First-principles data

When GaH<sub>2</sub>(NH<sub>2</sub>)⁻(g) → GaH(NH<sub>2</sub>)⁻(g) + H(g) is calculated with ωB97M-V//ωB97X-D3(BJ) (remark: not checked against measurements; the ion is at best metastable), the ΔE of dissociation at 0 K is 2.07 eV.

When the magnesium–molybdenum neutral-atom pair in isolation (positive sign corresponds to δ+ on Mo, lowest electronic state obtained) is calculated with scalar-relativistic r²SCAN, the permanent dipole moment (PDM) at R = 0.2 Å is -0.95 D, the permanent dipole moment (PDM) at R = 0.25 Å is 1.21 D, the permanent dipole moment (PDM) at R = 0.3 Å is 2.02 D, the permanent dipole moment (PDM) at R = 0.35 Å is 3.21 D, the permanent dipole moment (PDM) at R = 0.4 Å is 4.36 D and the permanent dipole moment (PDM) at R = 0.45 Å is -0.94 D.

When the reaction Ru(tmm)(CO)3 → Ru(tmm)(CO)3* (between the inhibitors; Ru(tmm)(CO)3 = tricarbonyl(trimethylenemethane)ruthenium) at a full inhibitor layer of isopropanol (bound by iPrOH → C3H7O* + ½ H2; 3.8 per nm²) on bare Ru(0001) slab (1.57 nm² periodic slab model) is calculated with rev-vdW-DF2//r²SCAN+rVV10 (remark: not checked against measurements; other bonds change too), the ΔE, separated reactants → adsorbed products is -1.47 eV.

We ran r²SCAN+rVV10 on the band of the umbrella of GeH3 bonded to Ge (2 modes per cell) at the reacting site after the step Ge2H6(g) → GeH3* + GeH3* (at neighbouring atoms of two dimers in one row (bare Ge and bare Ge)) on Si(001)-2×1 with adsorbed H on all spectator sites (slab model with a cell area of 2.4 nm²) (remark: not checked against measurements; this method's intensities are noisy on Si and Ge, and weak ones by twofold or more; the product may have lower forms) and found that its infrared intensity per cell for polarization perpendicular to the surface is 180 km/mol.

When BuNH2 adsorbed on hydroxylated α-Al2O3(0001), with 15.3 bridging OH per nm² (molecular adsorbate, areal density 0.73 nm⁻²) is calculated with ωB97M-V//r²SCAN+rVV10 (remark: not checked against measurements), the ΔE<sub>ads</sub> (negative means binding) is -0.80 eV.

We ran PBEsol on titanium (P6<sub>3</sub>/mmc) (stretched along [2-1-10], otherwise unconstrained) (remark: not checked against measurements; in r2SCAN the structure is unstable, or nearly so, even before it's strained; sensitive to the electronic smearing; earlier instabilities weren't tested) and found that its critical engineering strain ε<sub>c</sub> at peak tensile stress is 6.2 %.

We ran ωB97X-D3(BJ) on the gas-phase addition OsO4 + HCHO → OsO2(HCOO)(OH) and found that its first reactant's Hirshfeld charge on osmium is 0.97 e, its reacting H-C bond distance in reactant 2 is 1.12 Å and its Mayer bond order of the reacting H-C bond in the second reactant is 0.94.

When the etch step (*O)3SiF + MeOH(g) → (*O)2SiF(OCH3) + *OH (MeOH breaking the Si-O back bond) on hydroxylated (101) face of α-cristobalite (SiO<sub>2</sub>) bearing 4.9 Q³ silanols per nm² (lateral cell size: 1.63 nm²) is calculated with transition-state theory on HSE06-D3(BJ)//r²SCAN+rVV10 (remark: r2SCAN+rVV10 missed its lab check on barriers; a higher saddle may lie on the way), the common logarithm of the rate in s⁻¹ per empty site for crossing the barrier from the gas at 1 Torr and 250 °C is -7.1, the common logarithm of the rate in s⁻¹ per empty site for crossing the barrier from the gas at 1 Torr and 600 °C is -3.5, the log10 of the rate constant in s⁻¹ for reaction from the adsorbed state at 25 °C is -13.5, the log10 of the rate constant in s⁻¹ for reaction from the adsorbed state at 250 °C is -2.5 and the log10 of the rate constant in s⁻¹ for reaction from the adsorbed state at 600 °C is 3.3.

When the W<sub>i</sub> defect in m-hafnium dioxide (charge +3, spin 1/2, about C1 symmetry, nucleus: O with 1 W at 2.05 Å and 4 Hf at 2.13 to 2.51 Å, 2.05 Å from the atom with the most spin) is calculated with HSE06, the oxygen-17 hyperfine interaction tensor eigenvalue closest to zero is -0.23 MHz, the ¹⁷O HFC principal value A<sub>ii</sub> (second largest in magnitude) is -1.20 MHz, the ¹⁷O HFC principal value A<sub>ii</sub> (greatest in magnitude) is -16.6 MHz and the core-polarization contribution to the ¹⁷O isotropic hyperfine coupling constant is 3.39 MHz.

We ran r²SCAN+rVV10 on a rearranged form of amorphous Si3N4 with NH2 and NH, after adsorbing 0.9 HF per nm² (1.16 nm² cell) (remark: a rebuilt layer, which a real surface needn't reach; from a provisional projection; one patch of a glass that a learned potential made) and found that its average F–Si ICOHP of added F bonded to 1 Si is -8.74 eV and its ICOBI-derived mean bond order of F–Si bonds formed by added F having 1 Si in the first coordination shell is 0.65.

When the reaction C2H6* → 2 CH3* on Rh(211) is calculated with harmonic transition-state theory on r²SCAN+rVV10//rev-vdW-DF2 (remark: the same calculation in rev-vdW-DF2 missed its lab check on barriers; the slab's lower magnetic state isn't used), the log10 of the forward rate coefficient in s⁻¹ at 200 °C is -2.8, the log10 of the forward rate coefficient in s⁻¹ at 300 °C is -0.2, the log10 of the forward rate coefficient in s⁻¹ at 400 °C is 1.7, the log10 of the reverse rate coefficient in s⁻¹ per surface site at 300 °C, for unit coverages of the reacting species is -3.9 and the log10 of the reactive sticking probability at 300 °C is -9.9.

We ran r2SCAN on low-density amorphous InGaZnO<sub>4</sub> (5.53 g/cm³) with one O atom replaced by N (O site, original bond lengths 1.90 Å (Ga) and 2.25, 2.25, 2.32 Å (In), Fermi energy at the CBM, relative to ½N<sub>2</sub> and ½O<sub>2</sub>) (remark: a learned potential made the glass; not checked against measurements, and a related check on crystals missed; a single hole may be bound too weakly; one site in one model) and found that its formation energy of the defect in the 0 charge state is 4.77 eV.